{"formula": "ordered Na0.8Li0.2I(001)", "sg": "#71", "case": "thickness t = 11.2 Å", "xc": "HSE06 hybrid DFT", "surface formation energy [J m⁻²]": 0.21}
{"formula": "Li3AlGa2O6(010)", "sg": "#8", "case": "thickness t = 9.2 Å", "xc": "r2SCAN+D3(BJ)", "surface formation energy [J m⁻²]": 1.10}
{"formula": "ScHf2NiCu2Al3(010)", "sg": "#38", "case": "thickness t = 5.6 Å", "xc": "MACE-MPA-0 (machine-learned potential)", "surface formation energy [J m⁻²]": 2.00}
{"formula": "NiAu4Ag", "sg": "P4/mmm", "case": "(101) surface, 11.1 Å film", "xc": "GGA-PBEsol", "surface formation energy [J m⁻²]": 1.41}
{"formula": "LaIrSb(10-10)", "sg": "#189", "case": "thickness t = 6.5 Å", "xc": "HSE06 hybrid DFT", "remark": "doubtful: it includes the strain energy of another functional's geometry", "surface formation energy [J m⁻²]": 0.92}
{"formula": "Ba3Zn4Ge2(010)", "sg": "#12", "case": "thickness t = 8.8 Å", "xc": "r2SCAN meta-GGA", "surface formation energy [J m⁻²]": 0.73}
{"formula": "Hf2Zn2Ga(100)", "sg": "#127", "case": "thickness t = 12.8 Å", "xc": "SevenNet-l3i5 (machine-learned potential)", "surface formation energy [J m⁻²]": 1.28}
{"formula": "Si4CGe3(100)", "sg": "#121", "case": "thickness t = 5.2 Å", "xc": "GGA-PBEsol", "surface formation energy [J m⁻²]": 1.23}
{"formula": "InAlTe2", "sg": "R3m", "case": "(11-20) surface, 8.1 Å film", "xc": "GGA-PBEsol", "surface formation energy [J m⁻²]": 0.22}
{"formula": "BaNi2SnSb(100)", "sg": "#129", "case": "thickness t = 6.8 Å", "xc": "PET-OMat-S (machine-learned potential)", "surface formation energy [J m⁻²]": 0.64}
{"formula": "La2WMoC3(010)", "sg": "#8", "case": "thickness t = 8.5 Å", "xc": "HISS", "remark": "doubtful: it includes the strain energy of another functional's geometry", "surface formation energy [J m⁻²]": 1.64}
{"formula": "SrH2PbO2Br2(010)", "sg": "#8", "case": "thickness t = 4.0 Å", "xc": "MACE-MPA-0 (machine-learned potential)", "surface formation energy [J m⁻²]": 0.28}